DFT results

crystal & system & functional & remark & binding energy of the I 3d5/2 photoemission line (zero at the Fermi level, calibrated using one measured line) [eV] \\
\hline
(111)-oriented TiN with one NH on every N site of the next growth layer & I atom (in I3Ti; bonded to Ti; accepting an H bond from N; one of 3 alike) of the adsorbed product of the step N-H* + TiI4 → N-TiI3* + HI, θ = 1.08 nm⁻² & PBEsol ΔSCF on r2SCAN+rVV10 geometries & its lab check passed, but had no case like this; an idealized termination; the product may have lower forms & 618.63 \\
Ir(111)-(2×2)-O (θ = 1/4, fcc sites) & I atom (bonded to Ti, and to 3 Ir of the surface; one of 2 alike) of intact adsorbed TiI4, θ = 0.98 nm⁻² & RPBE ΔSCF on r2SCAN+rVV10 geometries & its lab check passed, but had no case like this; at best metastable, as a reacted form is lower; a bond of the surface opens & 619.79 \\